First-principles data

r2SCAN+U predicts that Sr3Mn2O6 (space group I4/mmm) has a shortest Mn–O distance of 1.92 Å and a shortest Sr–O distance of 2.46 Å. DFT (r2SCAN) gives V₁₂Ge₃P (space group Pmmm, orthorhombic) a closest V–V contact distance of 2.28 Å, a shortest V–P distance of 2.57 Å and a shortest V–Ge distance of 2.63 Å. r2SCAN+U+rVV10 gives VTlSbI₆ (space group P312, trigonal) a shortest V–I distance of 2.87 Å, a shortest Sb–I distance of 3.02 Å and a shortest Tl–I distance of 3.41 Å. r2SCAN+U gives NbZrMnO₆ (space group P4₂nm, tetragonal) a shortest Nb–O distance of 1.91 Å, a shortest Mn–O distance of 1.95 Å and a shortest Zr–O distance of 2.07 Å. DFT (r2SCAN) gives CaPd2Pt (space group R-3m) a closest Pd–Pd contact distance of 2.66 Å, a shortest Pd–Pt distance of 2.68 Å, a shortest Ca–Pd distance of 3.06 Å and a shortest Ca–Pt distance of 3.09 Å. DFT (r2SCAN) predicts that PdCuO₃ (space group P-1, triclinic) has a shortest Cu–O distance of 1.90 Å and a shortest Pd–O distance of 1.99 Å. r2SCAN+rVV10 predicts that PdMgRbCl₆ (space group C2, monoclinic) has a shortest Pd–Cl distance of 2.33 Å, a shortest Mg–Cl distance of 2.43 Å and a shortest Rb–Cl distance of 3.23 Å. r2SCAN+rVV10 predicts that CaRbBrCl₂ (space group P4/mmm, tetragonal) has a shortest Ca–Cl distance of 2.66 Å, a shortest Ca–Br distance of 2.83 Å and a shortest Rb–Br distance of 3.76 Å. DFT (r2SCAN) gives PuNiAcS₄ (space group P-1, triclinic) a shortest Ni–S distance of 2.20 Å, a shortest Pu–S distance of 2.79 Å and a shortest Ac–S distance of 2.90 Å. DFT (r2SCAN) predicts that Sc₅ZnSe₄ (space group I4/m, tetragonal) has a shortest Zn–Sc distance of 2.65 Å and a shortest Sc–Se distance of 2.72 Å. r2SCAN+rVV10 predicts that ThAgLiSe₃ (space group Cmcm, orthorhombic) has a shortest Ag–Se distance of 2.58 Å, a shortest Li–Se distance of 2.80 Å and a shortest Th–Se distance of 2.91 Å. DFT (r2SCAN) gives Cu₄Ca₂GeP₃ (space group P-4m2, tetragonal) a shortest Cu–P distance of 2.28 Å, a shortest Cu–Ge distance of 2.44 Å and a shortest Ca–P distance of 3.01 Å. r2SCAN+U gives Mn₈O₁₃F₃ (space group P1, triclinic) a shortest Mn–O distance of 1.82 Å and a shortest Mn–F distance of 1.94 Å. r2SCAN+rVV10 predicts that Y₂BaSe₃ (space group P-3m1, trigonal) has a shortest Y–Se distance of 2.89 Å and a shortest Ba–Se distance of 3.22 Å. r2SCAN+rVV10 predicts that TiK₂Po₃ (space group C2/c, monoclinic) has a shortest Ti–Po distance of 2.64 Å and a shortest K–Po distance of 3.55 Å. DFT (r2SCAN) gives NiSr₃C₄ (space group C2/m, monoclinic) a closest C–C contact distance of 1.30 Å, a shortest Ni–C distance of 1.79 Å and a shortest Sr–C distance of 2.73 Å. DFT (r2SCAN) predicts that Ga₂CoS₄ (space group I-42m, tetragonal) has a shortest Co–S distance of 2.28 Å and a shortest Ga–S distance of 2.29 Å. r2SCAN+rVV10 gives C₁₁H₂₁AuCl₄N₂ (space group Cmc2₁, orthorhombic) a shortest H–C distance of 1.07 Å, a shortest N–C distance of 1.33 Å and a shortest Au–Cl distance of 2.30 Å. DFT (r2SCAN) gives Zn₅AgPd₂Mg₂ (space group P4/mbm, tetragonal) a shortest Mg–Pd distance of 2.56 Å, a shortest Pd–Zn distance of 2.56 Å and a shortest Ag–Zn distance of 2.80 Å. DFT (r2SCAN) predicts that Os₃Na₅O₁₂ (space group P31m, trigonal) has a shortest Os–O distance of 1.78 Å and a shortest Na–O distance of 2.34 Å. r2SCAN+rVV10 predicts that Bi₃Ca₅F (space group I4/mcm, tetragonal) has a shortest Ca–F distance of 2.33 Å and a shortest Ca–Bi distance of 3.10 Å. r2SCAN+U gives WK₂F₇ (space group C2/c, monoclinic) a shortest W–F distance of 1.94 Å and a shortest K–F distance of 2.63 Å. r2SCAN+rVV10 gives SnTeSe (space group Pnma, orthorhombic) a shortest Sn–Se distance of 2.74 Å and a closest Te–Te contact distance of 2.94 Å. r2SCAN+U gives SnFeLa₂O₆ (space group R-3, rhombohedral) a shortest Sn–O distance of 2.05 Å, a shortest Fe–O distance of 2.12 Å and a shortest La–O distance of 2.38 Å.